{"compound": "CoPd₇", "space_group": "I4/mmm", "system": "(114) slab", "method": "DFT-r2SCAN", "remark": "on (114), O next to Co, H to Pd", "barrier to splitting adsorbed H2O in r2SCAN [eV]": 0.82, "barrier to splitting gaseous H2O in r2SCAN [eV]": 0.26, "transition-state energy for splitting H2O in r2SCAN [eV]": 0.261}
{"compound": "L10 CoPt", "space_group": "P4/mmm", "system": "(101) surface", "method": "DFT-r2SCAN", "remark": "on (101), O next to Co, H to Pt", "barrier to splitting adsorbed H2O in r2SCAN [eV]": 0.77, "barrier to splitting gaseous H2O in r2SCAN [eV]": 0.20, "transition-state energy for splitting H2O in r2SCAN [eV]": 0.201}